Calculated properties

compound & space group & case & theory & remark & substitutional energy [eV] \\
\hline
In4Ga3P3As4 & Cm & Ti substituting for In (next to 3 As and 1 P), 1 in 12 & DFT (LDA) & doubtful: it includes the strain energy of another functional's geometry & -0.05 \\
KHgC2N2I & Cmcm & Ga substituting for Hg, 1 in 6 & DFT-r2SCAN & - & 0.54 \\
Rh4Ge3Si & Pm & Pb substituting for Ge (site 3 of 3), 1 in 12 & N12 & doubtful: it includes the strain energy of another functional's geometry & 1.89 \\
perovskite FeO3Sr & - & substitutional copper on the iron site, 1 in 8 & DFT (LDA) & doubtful: it includes the strain energy of another functional's geometry & 2.91 \\
Mo3GaSe3 & P63/m & Zn substituting for Ga, 1 in 4 & DFT-HSE06 & doubtful: it includes the strain energy of another functional's geometry & 0.78 \\
Ba3UAgS6 & R-3c & Cd substituting for Ag, 1 in 4 & MACE-MPA-0 (machine-learned potential) & - & -0.34 \\
HfSi8TiZr2 & Amm2, #38 & substitutional tungsten on the zirconium site, 1 in 8 & PET-OMat-S (machine-learned potential) & - & 2.21 \\
O8PVY2 & I-4m2, #119 & substitutional nitrogen on the oxygen site (next to 1 P), 1 in 24 & DFT-HSE06 & - & 5.26 \\
N2SZr3 & P6_3/mmc, #194 & substitutional carbon on the sulfur site, 1 in 6 & PET-OMAD-S (machine-learned potential) & - & 2.59 \\
Ti3Zn3N & Fd-3m & V substituting for Ti, 1 in 12 & WC & doubtful: it includes the strain energy of another functional's geometry & 0.64 \\
InO4V-I & - & substitutional zirconium on the vanadium site (site 1 of 2), 1 in 4 & DFT-r2SCAN & doubtful: it relaxed to a cell whose proportions differ from the given one's by over 8% & 0.30 \\
As2Cr & Pnn2, #34 & substitutional sulfur on the arsenic site, 1 in 24 & DFT-HSE06 & doubtful: it includes the strain energy of another functional's geometry & -0.70 \\
Au2Cu2SnBi & I4mm & Ni substituting for Au (next to 1 Au, 4 Bi, 4 Cu and 1 Sn), 1 in 10 & DFT (LDA) & doubtful: it includes the strain energy of another functional's geometry & 0.36 \\
InMgZr2 & P4/mmm, #123 & substitutional gallium on the indium site, 1 in 8 & DFT-PBEsol & - & -0.19 \\
CdZnSeTe & I212121 & P substituting for Se (site 2 of 2), 1 in 8 & DFT-HSE06 & doubtful: it includes the strain energy of another functional's geometry & 2.31 \\
InS3Sc & Cc, #9 & substitutional antimony on the sulfur site (next to 2 In and 1 Sc), 1 in 18 & rVV10 & - & 2.30 \\
LiNbO3-type MgO3Ti & R3c, #161 & substitutional iron on the magnesium site, 1 in 8 & BEEF-vdW & - & 3.97 \\
delta′-NNb & P6_3/mmc, #194 & substitutional lanthanum on the niobium site, 1 in 18 & optB88-vdW & doubtful: it includes the strain energy of another functional's geometry & 2.22 \\
Hf3Si2 & P4/mbm, #127 & substitutional beryllium on the silicon site, 1 in 12 & r2SCAN+D3(BJ) & - & 1.78 \\
MoNTa & P4/nmm, #129 & substitutional indium on the molybdenum site, 1 in 8 & DFT-r2SCAN & - & 2.51 \\
As2NbSi2Zr & P4mm, #99 & substitutional hafnium on the zirconium site, 1 in 4 & DFT-r2SCAN & - & 0.23 \\
mitrofanovite Pt3Te4 & - & substitutional yttrium on the platinum site (next to 6 Te), 1 in 21 & DFT-r2SCAN & doubtful & -1.15 \\
CuMoZr2 & Fm-3m, #225 & substitutional tungsten on the molybdenum site, 1 in 8 & AM05 & doubtful: it includes the strain energy of another functional's geometry & 0.38 \\
AuHfNi4 & F-43m, #216 & substitutional lithium on the nickel site, 1 in 16 & r2SCAN+rVV10 & - & 0.58 \\